DFT results

We ran r²SCAN on PtMn$_{3}$ in P6$_{3}$/mmc and found that its minimum Mn–Mn interatomic distance is 2.69 Å and its Mn–Pt nearest-neighbor distance is 2.73 Å.
We ran r²SCAN on Ni$_{3}$Mn$_{3}$As$_{2}$P in P-62m and found that its Ni–P nearest-neighbor distance is 2.34 Å, its Ni–As nearest-neighbor distance is 2.37 Å and its Mn–P nearest-neighbor distance is 2.45 Å.